DFT results

Within r2SCAN+rVV10, Pt replacing Pd (PtPd) (site 1 of 2) in Pd<sub>2</sub>In in Pnma (1 in every 16 substituted) is found to have a substitution energy E<sub>sub</sub> of 0.11 eV.
Within HSE12s+SOC, the Tl<sub>4</sub>InBr<sub>5</sub> (100) surface in I4/m (15.5 Å slab) is found to have an electron affinity χ of 3.12 eV.
A neutral K-on-Rb antisite (site 2 of 2) in Rb4KF5 in Immm (30-atom cell) was studied in HSE06, where its average displacement of first-nearest-neighbor atoms away from the defect site equals -0.074 Å and its max. displacement of host atoms equals 0.079 Å.
Within PBEsol, Ni4PdAg3 in Fmmm is found to have a calculated density of 10.43 g/cc, an average nearest-neighbour interatomic distance of 2.623 Å, a lattice parameter a of 5.369 Å, a unit-cell edge length b of 7.328 Å, a c-axis lattice parameter of 10.76 Å and a mean nearest-neighbour (NN) distance of palladium for a coordination number of 12 of 2.640 Å.